Simulation summary

With r2SCAN, we obtain for the (100) orthorhombic MnFeP surface [Pnma] (Mn termination above Fe) a WF of 3.5 eV.